First-principles data

With r2SCAN+U, we obtain for Y₃Al₃Cr₂O₁₂ (Ia3̄d) an absolute value of the nuclear quadrupole coupling constant of oxygen of 2.05 MHz and a maximum oxygen nuclear quadrupole resonance (NQR) frequency of 0.561 MHz.
Calculations on Tl2CuNbS4 (Fddd) with r2SCAN+rVV10 yield a mean atomic volume of 25 Å³/atom.
With r2SCAN+rVV10 shifted to the HSE06 gap, we obtain for RbAg₂CuSe₂ (Pnnm) an index of refraction for a-polarized light (589 nm) of 3.35, an index of refraction for b-polarized light (589 nm) of 3.02 and a refractive index at 589 nm for light polarized along c of 3.78.
With r²SCAN, we obtain for NaPtCd₂ (Fm3̄m) a ħω_p of 7.14 eV, an rms electron group velocity at EF of 10.5 ×10⁵ m/s and a ρ0λ product of 10.5 ×10⁻¹⁶ Ω m².
Calculations on quaternary Heusler MnCoRhSn (F4̄3m) with r²SCAN yield a magnetic moment on the manganese atom of 3.72 Bohr magnetons, a magnetic moment on the cobalt atom of 1.40 Bohr magnetons, a magnetic moment on the rhodium atom of 0.28 Bohr magnetons and a magnetic moment on the tin atom of -0.05 Bohr magnetons.
With r²SCAN, we obtain for Sr₃Ga₈ (Immm) an ε1 at 633 nm of 0.74 and an imaginary relative permittivity (2nk) at 633 nm of 23.
Calculations on RaTi(PO4)2 (C2/m) with r²SCAN yield an energy above the ground-state hull of 0.0 meV/atom, an E_coh per atom of 5.93 eV/atom, a density of 4.46 g cm⁻³ and an energy of formation including the spin-orbit interaction of -2.954 eV/atom.
With r2SCAN+rVV10, we obtain for InBi₅ (Cmmm) a DOS at EF with SOC of 0.56 per eV per atom.
Calculations on Rb₂Ge₂S₅ (C2/c) with r2SCAN+rVV10 yield an electron effective mass m* of 0.91 m0.
With r²SCAN, we obtain for ZrPt₄In (Cmcm) a DOS at EF with SOC of 0.32 per eV per atom.
Calculations on Nb₂MoRh (P4/mmm) with r²SCAN yield a mean atomic volume of 16 Å³/atom.
Calculations on Sc₄BiSbTe₂ (P2/m) with r2SCAN+rVV10 yield a DOS at EF with SOC of 0.55 per eV per atom.
Calculations on Ba8Pt4Ag (Cm) with r²SCAN yield a nearest-neighbour Ba–Pt distance of 3.10 Å and a nearest-neighbour Ba–Ag distance of 3.53 Å.
Calculations on CaYMo2O8 (I-4) with r2SCAN+U yield an average atomic basin volume of calcium from Bader analysis of 11.3 Å³, an average atomic basin volume of yttrium from Bader analysis of 12.0 Å³, an average atomic basin volume of molybdenum from Bader analysis of 10.1 Å³ and an average atomic basin volume of oxygen from Bader analysis of 13.5 Å³.
With r²SCAN, we obtain for SrMg3Cu2 (P6/mmm) a second-order elastic constant C11 of 66.2 GPa, a second-order elastic constant C12 of 29.9 GPa, a second-order elastic constant C13 of 37.5 GPa, a second-order elastic constant C33 of 72.4 GPa and a second-order elastic constant C44 of 28.4 GPa.
With r²SCAN, we obtain for Ca₄ScTa₃N₈ (R3̄m) an ε2^inter(0.5 eV) of 2.3, an ε2^inter(0.75 eV) of 7.3, an ε2^inter(1 eV) of 2.2, an ε2^inter(1.25 eV) of 1.3, an ε2^inter(1.5 eV) of 0.65 and an ε2^inter(2 eV) of 0.43.
With r²SCAN, we obtain for MgPd₂Zn₂ (P4/mbm) an ε2^inter(0.5 eV) of 52, an ε2^inter(0.75 eV) of 38, an ε2^inter(1 eV) of 24, an ε2^inter(1.25 eV) of 15, an ε2^inter(1.5 eV) of 16 and an ε2^inter(2 eV) of 8.3.
Calculations on MoCr4Ga (F-43m) with r²SCAN yield a computed band gap of 0.0 eV.
Calculations on SrCaZn2Sn2 (P-3m1) with r²SCAN yield a L* of 81, an a* of -2, a CIELAB yellow-blue coordinate b* of 13 and a C* (CIELAB color) of 13.
With r2SCAN+rVV10, we obtain for Y₈GaTe₄S₃ (R3̄m) an occupied Te 5s band centre relative to EF of -12.46 eV, a Te 5p electron count per atom (filled states) of 4.6, an occupied Te 5p band centre relative to EF of -4.06 eV, a S 3p electron count per atom (filled states) of 4.6 and an occupied S 3p band centre relative to EF of -5.41 eV.
Calculations on CsSF₅ (P2₁/m) with r²SCAN yield a mean atomic volume of 19 Å³/atom.
Calculations on Sc₆Ru₅Sb (Immm) with r²SCAN yield a computed electronic band gap Eg with SOC included of 0.00 eV.
With r²SCAN, we obtain for Sc₃Rh₄Al (R3̄m) a formation energy of -1.1 eV/atom.
Calculations on Sc₃NiAu₂Zn₃ (P6̄2m) with r²SCAN yield a Zn 3d electron count per atom (filled states) of 10 and an occupied Zn 3d band centre relative to EF of -7.31 eV.